First-principles data

We ran ωB97M-V//r²SCAN+rVV10 with a CCSD(T) cluster correction on the etch step (*Si)3SiH + HCl(g) → (*Si)2SiHCl + *SiH (HCl breaking the Si-Si back bond) on H-terminated Si(111) with one H per top-layer Si atom (1.15 nm² cell) (remark: not checked against measurements) and found that its pre-reaction adsorption energy, negative for a bound state is -0.12 eV and its reaction energy from the separated reactants to the product is 0.06 eV.